Calculated properties

r2SCAN ΔSCF run on HfZrO4 in Pc, Si on Hf's site next to interstitial H, polar orthorhombic phase, Hf and Zr in alternate (001) planes, charge +1, atom: O with 1 H at 0.98 Å, 1 Si at 1.81 Å, 1 Zr at 2.58 Å and 1 Hf at 2.64 Å, 1.0 Å from the defect (remark: such values missed their lab check) finished: O 1s BE shift referenced to the same crystallographic site in the pristine host = 2.10 eV, O 1s BE shift referenced to the mean over O sites in the pristine host = 1.88 eV, initial-state contribution to the O 1s core-level shift relative to the same site in the perfect crystal = 1.35 eV, final-state contribution to the O 1s core-level shift relative to the same site in the perfect crystal = 0.75 eV
r2SCAN with HSE06 band edges run on HfO2 in Pca2_1, Co interstitial (remark: a lower state may be missing; a further charge may be stable) finished: highest stable charge state = 3 e, lower limit of the stable charge states = -1 e
HSE06 (relaxed in HSE06) run on N dopant at the O site of amorphous Ga-Zn-O with cation ratio Ga:Zn = 1:1, 4-fold O site, pre-defect distances 1.92/1.96 Å to Ga and 2.00/2.21 Å to Zn (remark: a learned potential made the glass; not checked against measurements, and a related check on crystals missed; one site in one model) finished: effective correlation energy U = 0.24 eV
optB88-vdW//rev-vdW-DF2 run on SiH3OH* on Mo(110) (remark: the same calculation in rev-vdW-DF2 missed its lab check on binding energies; some starts fell apart, so it may be short-lived) finished: ΔG of adsorption at 200 °C and a pressure of 10 Pa, harmonic adsorbate model = -1.17 eV, ΔG of adsorption at 300 °C and a pressure of 10 Pa, harmonic adsorbate model = -0.91 eV, ΔG of adsorption at 400 °C and a pressure of 10 Pa, harmonic adsorbate model = -0.65 eV
LDA run on polar orthorhombic (Pca21) ZrO2 with Ti on 6.25% of the cation sites, (001) film at +1% biaxial strain, one quasi-random Zr30Ti2O64 cell, single domain, axis 1 the long one and 3 along the polarization as counted from fluorite (remark: not checked against measurements) finished: e33 = -2.49 C/m2, e31 = -2.72 C/m2, e32 = -2.39 C/m2, e15 = -0.52 C/m2, e24 = 0.63 C/m2
HSE06 ΔSCF on r2SCAN+rVV10 geometries run on surface-fluorinated (-111)-oriented monoclinic ZrO2 (fluorine areal density 18.0 nm⁻²) (remark: its lab check passed, but had no case like this; the surface is metastable, as it has a lower form; its calibration, in a metal, may not carry over) finished: Zr 3d5/2 core-level binding energy of an interior atom about 5 Å below the surface (relative to vacuum, calibrated against one experimental peak) = 189.14 eV
HSE06 run on anatase TiO2 in I4_1/amd, substitutional Ca on the Ti site finished: nearest-neighbour Ca–O distance, charge state +2 = 2.11 angstrom, off-centre displacement of the Ca atom at charge +2 = 0.07 angstrom, nearest-neighbour Ca–O distance, charge state 0 = 2.13 angstrom, off-centre displacement of the Ca atom at charge 0 = 0.23 angstrom, nearest-neighbour Ca–O distance, charge state -2 = 2.14 angstrom, off-centre displacement of the Ca atom at charge -2 = 0.00 angstrom
rev-vdW-DF2 run on adsorbed B monomer on clean θ-TaN(0001) (Ta-terminated) (remark: not checked against measurements) finished: Ead, free-atom reference (negative for exothermic adsorption) = -5.957 eV
PBEsol ΔSCF on r2SCAN+rVV10 geometries run on pristine rhodium (111) substrate, S atom (bonded to 3 Rh of the surface) of reacted COS (split into CO (on Rh) and S (on Rh)), coverage 1.01 × 10¹⁴ cm⁻² (remark: its lab check passed, but had no case like this; other products may be lower) finished: BE(S 2p3/2) relative to the Fermi edge with single-line experimental calibration = 161.76 eV
r2SCAN+rVV10 run on low-cristobalite SiO2 (101) facet terminated by single silanols at 4.9/nm², surface O atom (bonded to H and Si, and to Al of the adsorbate; 0.1 Å below the adsorbate-free surface's top heavy atom) beside the adsorbed product of the step O-AlEt2* + NH3 → O-AlEt(NH2)* + C2H6 (earlier: AlEt3 monomer binds at O-H and loses Et as C2H6), coverage 0.61 × 10¹⁴ cm⁻² (remark: the product may have lower forms) finished: O–H bond length = 0.97 angstrom, O–Si bond length = 1.69 angstrom, d(O–Al_ads) = 1.99 angstrom
r2SCAN+rVV10 run on XeF2 adsorbed on amorphous InGaZnO4 with 6.9 OH per nm², coverage 0.86 per nm², intact (remark: one small patch, and a learned potential made the glass; the surface is metastable, as it has a lower form; at best metastable, as a reacted form is lower in r2SCAN+rVV10) finished: shortest H···F hydrogen-bond distance (surface O-H donor) = 1.93 angstrom, maximum adsorption-induced Xe–F bond length change = 0.037 angstrom
r2SCAN on r2SCAN+rVV10 geometries run on Ru(0001) with one hcp-bound O atom per four top-layer Ru atoms (2×2 periodicity), adsorbed atomic Br, coverage 0.99 × 10¹⁴ cm⁻² finished: Φ (with adsorbate) = 5.05 eV